Simulation summary

rev-vdW-DF2 on r2SCAN+rVV10 geometries run on one Pt atom on free-standing pristine graphene, at 6% biaxial tension (remark: the same calculation in r2SCAN+rVV10 missed its lab check) finished: binding energy (at its deepest site, against the free atom, positive if bound) = 2.32 eV, energy relative to the free atom (at the transition state for passing through) = 2.44 eV
rev-vdW-DF2//r2SCAN+rVV10 run on GaMe3 adsorbed on Si(110), with one H on each top Si atom, molecular adsorption, coverage 0.80 nm⁻² (remark: not checked against measurements) finished: adsorption energy (negative if bound) = -0.40 eV
DFT (LDA) run on P21/c HfO2 with 12.5% Ce on the cation sublattice in a layered arrangement that sequentially fills neighboring cation planes normal to the polar-phase a axis, no applied stress or strain, modeled with a Hf28Ce4O64 cell finished: shortest edge of the pseudocubic cell = 5.109 Å, middle edge of the pseudocubic cell = 5.179 Å, longest edge of the pseudocubic cell = 5.248 Å
CCSD(T)//PBE0-D3(BJ) run on gas-phase reaction SbCl2(NHtBu) → SbCl2 + NHtBu (remark: not checked against measurements) finished: bond dissociation enthalpy at 298 K = 267.9 kJ/mol
RPBE//rev-vdW-DF2 run on the reaction BH3* → BH2* + H* on Rh(111) precovered with 4.0 Cl per nm², 1.01 nm² cell (remark: not checked against measurements) finished: reaction energy (each species adsorbed separately) = -0.02 eV
DFT (r2SCAN) run on a-In–Ga–Zn–O with cation ratio In:Ga:Zn = 5:1:6, In atom (bonded to 5 O; 3.11 Å from the defect) at interstitial H (charge -1; as a hydroxyl; nearest metals In at 2.6 Å, In at 2.7 Å, In at 2.7 Å, Zn at 2.8 Å and Ga at 2.9 Å) (remark: not checked against measurements; a learned potential made the glass; metals trap two of the electrons, and in HSE06 such forms are almost never as stable as charge +1; includes a lasting rearrangement of the glass; without the cell's charged background, about 0.2 eV higher per unit of positive charge; with the core hole its sign may differ) finished: initial-state In 1s binding-energy shift (relative to its element's mean in the defect-free film) = 0.14 eV, initial-state In 1s binding-energy shift (relative to the same atom without the defect) = 0.16 eV
CCSD(T)//PBE0-D3(BJ) run on gas-phase reaction InHEt2 → InHEt + Et (remark: not checked against measurements) finished: bond dissociation enthalpy at 298 K = 244.8 kJ/mol
harmonic transition-state theory on r2SCAN+rVV10//rev-vdW-DF2 run on the reaction CH3C(C)CH* → CH3CC* + CH* on Al/Co-terminated CoAl(110) (remark: the same calculation in rev-vdW-DF2 missed its lab check on barriers; the slab's lower magnetic state isn't used) finished: log10 of the forward rate constant in s⁻¹ (200 °C) = 6.8, log10 of the forward rate constant in s⁻¹ (300 °C) = 7.9, log10 of the forward rate constant in s⁻¹ (400 °C) = 8.6, log10 of the backward rate constant in s⁻¹ (300 °C, per site at unit coverages) = 1.6
transition-state theory on optB88-vdW//r2SCAN+rVV10 run on bare W(110) slab, reaction HfCl4 → HfCl3* + Cl* at a full inhibitor layer of bis(dimethylamino)dimethylsilane (bound by SiMe2(NMe2)2 → SiC4H12N* + C2H6N*; 1.3 per nm²), less one molecule per cell,, supercell area 1.48 nm², p_gas = 10 Pa (remark: not checked against measurements; with estimated vibrations) finished: log10 of the rate constant of the reaction from the adsorbed state in s⁻¹ (250 °C) = 10.5
hybrid DFT (HSE06) run on monoclinic Ga2O3, C–C defect pair (C_O–C_O), lowest-energy configuration for each charge state (remark: its two charges lie on unlike sites or axes; not checked against measurements) finished: transition level above valence band (+1/-1) = 2.92 eV, pressure coefficient of the transition level's height above the valence band (+1/-1) = 4 meV/GPa, pressure coefficient of the transition level's depth below the conduction band (+1/-1) = 42 meV/GPa
r2SCAN+rVV10//rev-vdW-DF2 run on elementary step TaH(CH3)3Cl* + * → Ta(CH3)3Cl* + H* on Al3Ta(110) with Al termination (remark: the same calculation in rev-vdW-DF2 missed its lab check) finished: activation barrier from the adsorbed reactant = 0.59 eV
HSE06 on r2SCAN+rVV10 geometries run on Mg/O co-doped Al0.75Sc0.25N (4.17% Mg on metal sites, 4.17% O on anion sites) constrained to the flat-layered hexagonal geometry, fully relaxed, single Al34Sc12Mg2N46O2 SQS (remark: not checked against measurements) finished: highest filled level relative to the wurtzite phase's (aligned at the anions) = 1.09 eV, lowest empty level relative to the wurtzite phase's (aligned at the anions) = -0.40 eV
optB88-vdW//rev-vdW-DF2 run on the reaction Ru(CH2CHCH2)2(cod)* → Ru(CH2CHCH2)(CH2CHCH)(cod)* + H* on Ru(0001), cod: 1,5-cyclooctadiene (remark: the same calculation in rev-vdW-DF2 missed its lab check; it probably has a faster way to split) finished: activation barrier from the adsorbed reactant = 0.25 eV, energy of the transition state relative to the gas-phase reactant = -1.20 eV
ωB97M-V//ωB97X-D3(BJ) run on gas-phase dissociation CoCp(CO)(PH3)⁻ → Co(CO)(PH3) + Cp⁻ (remark: not checked against measurements; the double hybrid and the other functionals disagree; spin-contaminated) finished: dissociation energy at 0 K = 1.77 eV
r2SCAN+rVV10 run on one Zn atom on suspended single-layer 1H-WSe2 with a pair of neighbouring V_Se in the upper face, binding site reached from above, in-plane periodic sheet, 79 atoms per cell excluding the adatom finished: highest filled level relative to the vacuum (on the atom's side) = -4.81 eV, lowest empty level relative to the vacuum (on the atom's side) = -4.30 eV
PBEsol + non-self-consistent spin-orbit coupling on rescaled r2SCAN geometries run on RuAl (Pm-3m), suspended (110)-oriented film, 2.32 nm in thickness,, 11-atomic-layer film with current flowing along [1-10] at 300 K (remark: not checked against measurements; functionals differ widely on its moments) finished: ballistic conductance per width (Fermi level shifted by -0.2 eV) = 27.8 G₀/nm, ballistic conductance per width (Fermi level shifted by -0.1 eV) = 26.8 G₀/nm, ballistic conductance per width (Fermi level shifted by +0.1 eV) = 23.9 G₀/nm, ballistic conductance per width (Fermi level shifted by +0.2 eV) = 21.6 G₀/nm
B3LYP-D4/C-PCM with 12 explicit outer waters run on aqueous [Si(C3H5O3)(OH)3], tetrahedral, singlet, ligand bound by 1 alcohol O, protonated at carboxyl O; ligand, in any protonation state: L-lactate finished: mean bond length from Si to the ligand's alcohol O = 1.640 Å, mean bond length from Si to hydroxide = 1.633 Å, number of hydrogen bonds donated to the outer waters = 3, number of hydrogen bonds accepted from the outer waters = 5
transition-state theory on r2SCAN+rVV10 run on single Au adatom on the Au(100) surface (remark: this method missed its lab check on barriers) finished: rate per path of hopping in the easiest direction (25 °C) = 2.0 s⁻¹, rate per path of hopping in the easiest direction (100 °C) = 530 s⁻¹, rate per path of hopping in the easiest direction (250 °C) = 310000 s⁻¹, rate per path of hopping in the easiest direction (400 °C) = 1e+07 s⁻¹
r2SCAN on r2SCAN+rVV10 geometries run on amorphous Si3N4 with 4.3 NH2 and 4.3 NH per nm², N atom (bonded to 3 H, and to Si of the surface; donating an H bond to N) of intact adsorbed NH3, coverage 0.86 per nm² (remark: one small patch, and a learned potential made the glass; the surface is metastable, as it has a lower form) finished: Bader charge of N (ground state) = -1.39 e, Bader charge of N (with the core hole, counting its charge) = -1.39 e, adsorbate's gain of Bader electrons with the core hole (which overstates the charge transfer) = 0.21
rev-vdW-DF2//r2SCAN+rVV10 run on bare Cu(111), full inhibitor layer of butanoic acid (bound by nPrCOOH → C4H7O2* + ½ H2), 1.48 nm² cell, 6.1 molecules per nm² (remark: r2SCAN+rVV10 missed its lab check on layers' densities and losses) finished: mean reaction energy per molecule = -0.64 eV, reaction energy of putting back the most weakly held molecule = -0.49 eV
DFT (r2SCAN) run on diamond-cubic Ge (Fd-3m), N on Ge's site next to interstitial O, in its lowest form at each charge finished: lowest principal value of the elastic dipole (positive if it expands the crystal) (charge -1, Fermi level at the valence band top) = -12.8 eV, middle principal value of the elastic dipole (positive if it expands the crystal) (charge -1, Fermi level at the valence band top) = -4.2 eV, highest principal value of the elastic dipole (positive if it expands the crystal) (charge -1, Fermi level at the valence band top) = 9.1 eV
r2SCAN on r2SCAN+rVV10 geometries run on (110) surface of molybdenum with a 2×1 superstructure of oxygen in threefold hollows at half-monolayer coverage, reacted SF6 (split into F3S (on O) and 3 × F (on Mo)), coverage = 0.89/nm2 (remark: other products may be lower) finished: work function with the adsorbate = 5.15 eV
rev-vdW-DF2 run on the reaction CH2NH* → CH2N* + H* on Si-terminated Mo5Si3(110) (remark: not checked against measurements) finished: reaction energy (each species adsorbed separately) = -0.08 eV
r2SCAN+rVV10 with HSE06 band edges run on alpha-MoO3 (Pnma), K interstitial defect (remark: a lower state may be missing; a further charge may be stable) finished: highest stable charge = 1 e, lowest stable charge = 0.00 e
r2SCAN ΔSCF on r2SCAN+rVV10 geometries run on p(2×2)-O/Ir(111) (0.25 ML, fcc hollow), surface Ir atom (bonded to H and 9 Ir; 1.2 Å below the adsorbate-free surface's top heavy atom) beside intact adsorbed SiH(NMe2)3, coverage = 0.98/nm2 (remark: its lab check passed, but had no case like this; at best metastable, as a reacted form is lower) finished: core-level Ir 4f7/2 binding energy (from the Fermi level, calibrated to one measured line) = 60.40 eV, core-level Ir 4f7/2 binding-energy shift (relative to the substrate's own line) = -0.41 eV, initial-state part of the Ir 4f7/2 shift (relative to the substrate's own line) = -0.54 eV, final-state (screening) part of the Ir 4f7/2 shift (relative to the substrate's own line) = 0.13 eV
HSE06 on r2SCAN geometries run on InGaZnO4 quenched into the amorphous state at 3 K ps⁻¹, O atom (bonded to 1 Ga and 2 Zn; 2.90 Å from the defect) at interstitial H (charge -1; as a hydroxyl; nearest metals Ga at 2.4 Å, Zn at 2.5 Å, Zn at 2.9 Å, Zn at 2.9 Å and Ga at 3.1 Å) (remark: such values missed their lab check; a learned potential made the glass; metals trap two of the electrons, and in HSE06 such forms are almost never as stable as charge +1) finished: quadrupole coupling C_Q of ¹⁷O = 5.32 MHz
hybrid DFT (HSE06) run on Lu-substituted polar orthorhombic ZrO2 with Lu on 6.25% of cation sites and 1.56% of the O sites vacant to compensate it, cell and ions relaxed to zero stress, single Zr30Lu2O63 SQS cell, single-domain state, 1 along the long axis, 3 along P measured from the fluorite phase (remark: not checked against measurements) finished: piezoelectric constant d33 = -1.2 pm/V, piezoelectric constant d31 = -3.3 pm/V, piezoelectric constant d32 = -2.6 pm/V, piezoelectric constant d15 = -3.4 pm/V, piezoelectric constant d24 = 7.5 pm/V, piezoelectric constant d33,f of a clamped film (along c) = -2.95 pm/V
harmonic transition-state theory on RPBE//rev-vdW-DF2 run on reaction SiH4* + I* → SiH3* + HI* on Si-terminated TaSi2(10-12) (remark: the barrier may be far too high, as the path may not begin at the reactant's lowest pose) finished: log10 of the backward rate constant in s⁻¹ (300 °C, per site at unit coverages) = 8.5
RPBE run on HfN (Fm-3m), under uniaxial tension along [100], all other stress components relaxed (remark: not checked against measurements; in r2SCAN an instability sets in before the peak) finished: engineering tensile strain at the peak stress = 10 %
DFT (r2SCAN) run on amorphous ternary oxide containing gallium and zinc in a mole ratio of 2 to 1, Zn atom (bonded to 4 O; 3.00 Å from the defect) at an O vacancy holding one H (charge -1; as H on metal; the missing O was bonded to 3 Ga; nearest metals Ga at 1.8 Å, Ga at 2.4 Å, Ga at 2.5 Å, Ga at 2.6 Å and Zn at 3.0 Å) (remark: such values missed their lab check; a learned potential made the glass; metals trap two of the electrons, and in HSE06 such forms are almost never as stable as charge +1) finished: quadrupole coupling C_Q of ⁶⁷Zn = -16.4 MHz, field-gradient asymmetry η = 0.59
LDA on r2SCAN+rVV10 geometries run on t-HfO2 (100) slab in vacuum (P42/nmc, 8 cation layers), both surfaces with 3 × (2 F in place of one O) per 37 Å² cell each, indexed to a 3.6 Å × 3.6 Å × 5.2 Å cell (remark: not checked against measurements; it may have no barrier to the lower form; only metastable) finished: surface energy (mean of both faces, relative to the crystal and free HF and H2O at 0 K) = -0.81 J/m2, energy relative to the bulk monoclinic (P21/c) phase and free HF and H2O at 0 K = -119.3 meV per cation, magnitude of the difference between its faces' vacuum levels = 0.17 eV
RPBE run on Al3Li (Pm-3m), jump of one host Li atom into a neighboring Li vacancy, 4 Å jump with fractional vector 1, 0, 0 (remark: not checked against measurements) finished: energy barrier = 2.05 eV